{"compound": "amorphous InGaZnO4 of low density (5.24 g/cm³)", "system": "Zn atom (bonded to 4 O; 2.32 Å from the defect) at an O vacancy (charge +2; the missing O was bonded to 2 Ga and 1 Zn; nearest metals Ga at 1.8 Å, Ga at 2.0 Å, Zn at 2.3 Å, Zn at 3.0 Å and Zn at 3.7 Å)", "method": "HSE06 on r²SCAN geometries", "remark": "such values missed their lab check; a learned potential made the glass; includes a lasting rearrangement of the glass", "⁶⁷Zn quadrupolar coupling constant C_Q [MHz]": -32.1}
{"compound": "TiSi₂ (titanium disilicide)", "space_group": "Fddd, no. 70", "system": "Ni interstitial (Niᵢ)", "method": "r2SCAN meta-GGA", "partial charge on nickel from Bader analysis [e]": -2.03, "magnetic moment on the Ni atom [Bohr magnetons]": 0.0, "trace of the relaxation volume tensor [Å3]": 15.8, "closest Ni-Si contact [Å]": 2.06, "closest Ni-Ti contact [Å]": 2.55}
{"compound": "third transition state in the aqueous cleavage of the B-O bond of B(OH)2-OSi(OH)3 (a cluster model of borosilicate glass) by HF with H3PO4", "system": "3 further explicit waters, etchant at 1 mol/L, its parts already together, associative path; at this point: B-O breaks", "method": "B3LYP-D4/C-PCM", "B–O_LG distance (LG: leaving group) [Å]": 1.913, "magnitude of the imaginary frequency ν‡ [cm-1]": 202}
{"compound": "third transition state in the aqueous cleavage of the Si-Si bond of Si(OH)F-Si on an edge of a ten-atom cage cut from silicon and capped with H, as on a (100) face (a cluster model of silicon) by HF", "system": "3 further explicit waters, etchant at 1 mol/L, associative path; at this point: 2 H transfers", "method": "ωB97M-V/SMD//B3LYP-D4", "IAO charge on the central Si atom [e]": 1.65, "leaving-silicon IAO charge [e]": -0.26}
{"compound": "wurtzite gallium nitride", "system": "Na atom occupying a Ga lattice site (Na_Ga), charge -2, atom: N with 3 Ga at 1.86 to 1.87 Å and 1 Na at 2.20 Å, 2.2 Å from the defect", "method": "PBEsol ΔSCF on r²SCAN geometries", "remark": "such values missed their lab check", "N 1s core-level shift (CLS) referenced to the ideal bulk crystal [eV]": -1.87}
{"compound": "dissociative electron ionisation of an isolated InBr molecule (products: In, Br⁺, 2 e⁻)", "method": "CCSD(T)//ωB97X-D3(BJ)", "remark": "not checked against measurements", "thermochemical onset at 0 K [eV]": 15.49}
{"compound": "the second transition state in the aqueous cleavage of the Si-N bond of SiF3-N(SiH3)2 (a cluster model of silicon nitride) by water (helped by HF)", "system": "3 further explicit waters, etchant at 1 mol/L, associative path; at this point: H transfer", "method": "B3LYP-D4/C-PCM", "Si–N_LG distance (LG: leaving group) [Å]": 1.810, "magnitude of the imaginary frequency ν‡ [cm-1]": 824}
{"compound": "the reaction Al(C2H5)(Cp)* → Al(C2H5)* + (Cp)* on Al/Ni-terminated NiAl(110)", "method": "harmonic transition-state theory on RPBE//rev-vdW-DF2", "remark": "no saddle was found on the path", "log10(k_1/s⁻¹), forward step, T = 200 °C": 8.1, "log10(k_1/s⁻¹), forward step, T = 300 °C": 9.0, "log10(k_1/s⁻¹), forward step, T = 400 °C": 9.6, "lg(k_rev/s⁻¹) at 300 °C, site-normalised, unit coverages": 10.4}
{"compound": "individual copper adatom on the surface of monolayer 1T-PtSe₂", "method": "rev-vdW-DF2", "remark": "the same calculation in r2SCAN+rVV10 missed its lab check on metal adatoms", "atomic adsorption energy with respect to the isolated atom (negative means binding) [eV]": -1.820}
{"compound": "orthorhombic Pbca (antipolar) Hf₀.₅Zr₀.₅O₂ doped with Sn at a 6.25% cation-site fraction and made O-deficient by uncompensated vacancies on 1.56% of O sites", "system": "unstressed, disorder represented by a single Hf₁₅Zr₁₅Sn₂O₆₃ quasirandom cell", "method": "HSE06 on r²SCAN+rVV10 geometries", "remark": "not checked against measurements", "calculated energy band gap (counting any defect levels) [eV]": 3.52}
{"compound": "one S atom on free-standing graphene with a divacancy", "method": "r²SCAN+rVV10", "remark": "r2SCAN+rVV10 missed the one such barrier measured; the atom falls into the opening, which then holds it; a hop in from further out wasn't calculated", "permeation barrier across the sheet relative to the landing site [eV]": 0.00}
{"compound": "NiSi", "space_group": "Pnma", "system": "Ag migration by the vacancy mechanism, on Si's site, paired with a vacancy of Si, axes b < a < c", "method": "r2SCAN meta-GGA", "remark": "this method missed its lab check; an upper bound", "activation energy for diffusion with a frozen-in vacancy concentration [eV]": 1.44}
{"compound": "alpha-alumina", "space_group": "R3̄c, no. 167", "system": "C–vacancy defect pair (C_Al–V_Al), charge state -3, C3 symmetry", "method": "r2SCAN meta-GGA", "mean C–O distance (defect C to 3 O neighbours) [Å]": 1.387, "net integrated spin magnetization [Bohr magnetons]": 1}
{"compound": "an O vacancy near the interface of SiO2 on the polar faces of GaN", "system": "0.7 Å into the amorphous SiO2 from interface 1, the Ga face, (0001), of GaN against SiO2", "method": "HISS", "remark": "one site in one model; the same calculation in HSE06 missed its lab check", "+2/0 trap level above the GaN valence band edge [eV]": 2.23, "0/-1 trap level above the GaN valence band edge [eV]": 3.87}
{"compound": "single Ga atom on freestanding pristine monolayer 1T-TiS₂", "method": "rev-vdW-DF2 on r²SCAN+rVV10 geometries", "remark": "not checked against measurements", "through-sheet diffusion barrier from where the atom lands [eV]": 3.25}
{"compound": "Pca2_1 Hf₀.₅Zr₀.₅O₂(001) ferroelectric capacitor with CoAl(110) top and bottom electrodes in short circuit", "system": "8-cation-plane slab with ordered cations, CoAl in the CsCl structure epitaxially strained to the slab, atomically abrupt contacts, no domain walls, zero of polarization at cubic fluorite", "method": "r²SCAN+rVV10", "remark": "not checked against measurements; the electrode is strained by up to 6.9%; sensitive to spin", "electric displacement at the centre of the film [μC cm⁻²]": 67.6}
{"compound": "monoclinic (P21/c) Hf0.75Zr0.25O2 with Al on 12.5% of the cation sites and compensating vacancies on 3.12% of the O sites", "system": "stress-free, one quasi-random Hf21Zr7Al4O62 cell", "method": "DFT-LDA", "mean static dielectric constant at fixed strain": 17.3, "ε_min^S (static, smallest principal value)": 14.6, "ε_2^S (static, ε_1^S ≤ ε_2^S ≤ ε_3^S, principal values)": 17.8, "largest principal static dielectric constant at fixed strain": 19.4}
{"compound": "clean m-HfO₂(1̄11)", "system": "ligand transfer O* + PCl3 → O-PCl2* + Cl*, which hands Cl to a top Hf atom (originally bonded to 6 O), 1.31 nm² supercell", "method": "transition-state theory on ωB97M-V//r²SCAN+rVV10", "remark": "not checked against measurements; the ligand ends on another atom", "log10 of the rate constant (s⁻¹) from the adsorbed state at 150 °C": 12.0, "log10 of the rate constant (s⁻¹) from the adsorbed state at 250 °C": 12.1, "log10 of the rate constant (s⁻¹) from the adsorbed state at 350 °C": 12.2}
{"compound": "Rh(111)/double-layer graphene coincidence interface containing H", "system": "1 solute per 0.81 nm², 13:16 surface-cell coincidence, twist 13.9°, graphene strain -1.6% and -1.6%", "method": "r²SCAN+rVV10", "remark": "not checked against measurements; an idealized interface, with no sites tried inside the graphene", "ΔE_seg for the lowest-energy segregation site, bulk Rh interstitial reference (negative = attractive) [eV]": -0.78}
{"compound": "Si3N4 on the polar faces of GaN", "system": "N atom (bonded to 1 H at 1.03 Å, 2 Si at 1.83 to 1.88 Å and 1 Ga at 1.99 Å; 3.0 Å from the defect's centre; 1.0 Å into the amorphous Si3N4 from the interface at the Ga face (0001) of GaN) at an N vacancy (charge -1; 3.7 Å into the amorphous Si3N4 from the interface at the Ga face (0001) of GaN) in a stack", "method": "PBEsol ΔSCF on HSE06 geometries", "remark": "atoms' shifts narrowly missed their lab check; one small model of the interface; includes a wider rearrangement of the stack; atoms move off their sites; includes this model's interface dipole", "N 1s BE shift (reference: mean line position inside defect-free GaN) [eV]": 0.84, "initial-state part of ΔE_B(N 1s) w.r.t. the mean E_B of interior sites in GaN with the defect absent [eV]": 0.12, "N 1s core-level shift due to final-state screening, measured from the interior average of the GaN with the defect absent [eV]": 0.72}
{"compound": "the gas-phase dissociative electron attachment e⁻ + Ta(NtBu)Cl → Ta(NtBu) + Cl⁻", "method": "ωB97M-V//ωB97X-D3(BJ)", "remark": "not checked against measurements; spin-contaminated", "thermochemical onset at 0 K [eV]": 0.94}
{"compound": "a-InGaZnO (In:Ga:Zn = 1:4:1)", "system": "O atom (neighbours Ga at 1.82 Å (which has 4 O), Ga at 1.85 Å (3 O), Ga at 2.02 Å (5 O); 2.91 Å from the defect) at an O vacancy (charge +1; the missing O was bonded to 1 In and 2 Ga; nearest metals Ga at 1.7 Å, In at 2.2 Å, Ga at 2.7 Å, In at 3.4 Å and Ga at 3.4 Å)", "method": "HSE06 on r²SCAN geometries", "remark": "a learned potential made the glass; this form is never the stable one in HSE06", "s-projected atomic spin population (PAW sphere) [electrons]": 0.008, "p-orbital spin population in the atom's PAW sphere [electrons]": 0.033}
{"compound": "single N atom adsorbed on the fcc Ir(100) surface in each periodic cell", "system": "surface unit cell of area 118 Å²", "method": "r²SCAN + Boltzmann transport", "remark": "this method missed its lab check", "diffuse scattering fraction 1 - p (0 for specular scattering)": 0.442, "resistivity increase due to surface scattering times film thickness, per surface, for thick films [μΩ cm nm]": 3.28, "defect cross-section for diffuse scattering [Å²]": 20.7, "resistivity-thickness product increment from surface defects, per unit areal density (1 nm⁻²), referenced to the clean surface [μΩ cm nm]": 1.54}
{"compound": "formation of Si* and Me-amd* from SiN(C(CH₃)(NCH₃))(CH₃)* on the (111) facet of Cu", "system": "Me-amd: N,N'-dimethylacetamidinate", "method": "harmonic transition-state theory on r²SCAN+rVV10//rev-vdW-DF2", "remark": "the same calculation in rev-vdW-DF2 missed its lab check on barriers", "log10(k_1/s⁻¹), forward step, T = 200 °C": 6.0, "log10(k_1/s⁻¹), forward step, T = 300 °C": 7.2, "log10(k_1/s⁻¹), forward step, T = 400 °C": 7.9, "lg(k_rev/s⁻¹) at 300 °C, site-normalised, unit coverages": 10.7}